PBEsol gives CoPd (P21/m) a magnetic moment per atom of 1.1 μ_B/atom. In the lab, CoPd (Fm-3m) shows a saturation moment per atom of 1.16 μB (extrapolated to 0 K and infinite field, magnetic induction).

PBEsol predicts that Mo4N3 (Imm2) has a compression modulus of 364 GPa.